[r²SCAN+rVV10] dried amorphous SiO2 with 1.4 × 10¹⁴ free OH/cm² and strained, exposed surface Si, HfCl4 adsorbed, in-plane cell area 1.45 nm² (remark: one patch of a glass that a learned potential made; the slab has a lower form): change in the cell's dipole moment on adsorption (positive if its positive end points outward) = -0.17 e Å, zero-point correction to the adsorption energy = 0.04 eV